r²SCAN run on Zr substituting for Ni at the Σ9 (221)[1-10] symmetric tilt grain boundary in CsCl-type NiAl, one solute atom per 0.74 nm² (remark: not checked against measurements; a lower, rearranged form isn't counted) finished: energy of the solute at its most stable segregation site minus that on a substitutional site in bulk NiAl = -1.63 eV